Simulation summary

crystal & space group & theory & result \\
\hline
hexagonal TlNiF3 & P63/mmc, No. 194 & r2SCAN+U & valence band effective density of states Nv at 300 K 6.2e+20 cm⁻³; splitting between the top valence band and the next same-spin band 0.00 eV; absolute energy difference between the majority- and minority-spin VBMs 0.03 eV \\
orthorhombic MgZnNI & Pnma, No. 62 & r2SCAN shifted to the HSE06 gap & refractive index along the a axis at 589 nm 2.18; RI at 589 nm (along b) 2.37; refractive index at 589 nm for light polarized along c 2.27 \\